Simulation summary

## MoW$_{7}$ [R$\bar{3}$m, No. 166]
r2SCAN results
shear modulus: 155 GPa
Young's modulus: 400 GPa
Poisson ratio: 0.29
density: 18.1 g/cm³
hydrostatic bulk modulus: 314 GPa
universal anisotropy index: 0.05

## scandium tellurate [P321, No. 150]
r2SCAN results
shear modulus: 73.1 GPa
Young's modulus: 191 GPa
Poisson ratio: 0.31
density: 4.88 g/cm³
hydrostatic bulk modulus: 167 GPa
universal anisotropy index: 0.15